Computed values

methylated amorphous SiO2 with 2.8 Si-CH3/nm² and 1.4 OH/nm² (model of SiOCH), reaction O-H* + RuO4 → O-RuO3(OH)*, 1.45 nm² cell / HSE06-D3(BJ)//r2SCAN+rVV10 (remark: not checked against measurements; its electronic state is in doubt; one patch of a glass that a learned potential made; the slab may have a lower form) / reaction energy from the separated reactants to the adsorbed products: 0.66 eV
Si(100)-(2×1) passivated with one H per dimer atom, in which 5.1 H/nm² have been swapped for F, removal of one surface atom as SiF4(g), 1.18 nm² cell / RPBE//r2SCAN+rVV10 (remark: not checked against measurements; an upper bound) / removal energy at the easiest site found, with any ligands taken from the surface: 3.61 eV
single Ag atom adsorbed on a suspended 2H-WSe2 monolayer / rev-vdW-DF2 (remark: not checked against measurements) / binding energy of the free neutral atom to the sheet (positive if bound): 0.59 eV
Al3Ta(110) surface reaction AlH3(N(CH3)3) → AlH3 + N(CH3)3 (Al termination, all species adsorbed) / optB88-vdW//rev-vdW-DF2 (remark: the same calculation in rev-vdW-DF2 missed its lab check) / reaction barrier measured from the adsorbed reactant: 0.55 eV / Ea,app (from the gas-phase reactant): -0.98 eV
amorphous Si3N4 with 4.3 NH2 and 4.3 NH per nm², full inhibitor layer of trichloro(propyl)silane (bound by Si(nPr)Cl3 + H* → SiC3H7Cl2* + HCl), 1.16 nm² cell, 2.6 molecules per nm² / r2SCAN+rVV10 (remark: one patch of a glass that a learned potential made; sensitive to the site; the slab has a lower form) / largest opening diameter after removal of the most weakly bound molecule: 4.0 Å / vdW surface coverage fraction: 0.86 / diameter of the largest opening between the molecules: 2.5 Å / average adsorbate height above the surface (to the top atom of each molecule): 5.2 Å
amorphous oxide with a metal composition of In:Ga:Zn = 3:1:1, Ga atom (neighbours O at 1.93, 1.94, 1.98 and 1.98 Å; H at 1.74 Å; nearest metal In at 3.12 Å; 1.58 Å from the defect) at an O vacancy holding one H (charge +1; as H on metal; the missing O was bonded to 2 In and 1 Ga; nearest metals Ga at 1.6 Å, In at 2.2 Å, In at 2.6 Å, In at 3.2 Å and In at 3.6 Å) / HSE06 ΔSCF on r2SCAN geometries (remark: not checked against measurements; a learned potential made the glass; without the cell's charged background, about 0.2 eV higher per unit of positive charge) / ΔBE(Ga 2p) relative to the Ga mean in the defect-free film: 0.52 eV
the gas-phase dissociation InMe(iBu) → InMe + iBu / CCSD(T)//ωB97X-D3(BJ) (remark: not checked against measurements) / bond dissociation energy (BDE) at 0 K: 0.95 eV
amorphous InGaZnO4 of low density (5.53 g/cm³), Zn atom (bonded to 4 O; 3.67 Å from the defect) at an O vacancy (charge +2; the missing O was bonded to 2 In and 1 Zn; nearest metals In at 2.2 Å, In at 2.4 Å, Zn at 2.6 Å, Zn at 3.7 Å and Zn at 3.7 Å) / DFT (r2SCAN) (remark: not checked against measurements; a learned potential made the glass; without the cell's charged background, about 0.2 eV higher per unit of positive charge; with the core hole its sign may differ) / ΔEB(Zn 1s, initial state) with respect to the pristine-film Zn average: -0.26 eV / initial-state zinc 1s core-electron binding energy minus that of the same atom without the defect: 0.07 eV
amorphous In-Zn oxide (In:Zn = 1:3), Zn atom (bonded to 5 O; 3.05 Å from the defect) at interstitial H (charge +1; as a hydroxyl; nearest metals Zn at 2.2 Å, Zn at 2.3 Å, In at 2.7 Å, In at 2.8 Å and Zn at 2.9 Å) / LAK on r2SCAN geometries (remark: such values missed their lab check; a learned potential made the glass; the sign means little, as η is near 1) / nuclear quadrupole coupling constant C_Q of ⁶⁷Zn: 28.3 MHz
wz-Al0.67Sc0.33N with a cation-site La concentration of 2.08%, stress-free, one quasi-random Al31Sc16LaN48 cell, uniform polarization reversal through the layered hexagonal structure / r2SCAN+rVV10 / anion switching displacement relative to the cations (mean): 1.060 Å / path-averaged effective charge of an anion: -3.01 e
surface dissociation step C2H4(ad) → 2 CH2(ad) on RhAl(110), Al/Rh termination / optB88-vdW//rev-vdW-DF2 (remark: the same calculation in rev-vdW-DF2 missed its lab check) / reaction barrier measured from the adsorbed reactant: 1.97 eV / Ea,app (from the gas-phase reactant): 0.94 eV
gas-phase dissociative electron attachment e⁻ + LaCl3(NHMe2) → LaCl3⁻ + HNMe2 / B2GP-PLYP-D3(BJ)//ωB97X-D3(BJ) (remark: not checked against measurements) / thermodynamic threshold energy at 0 K: 0.09 eV